| Crystal | Case | Method | Remark | Vertical IP [eV] |
|---|---|---|---|---|
| gaseous ReO2Br | name: bromodioxorhenium | B2GP-PLYP-D3(BJ)//ωB97X-D3(BJ) | not checked against measurements; spin-contaminated | 10.10 |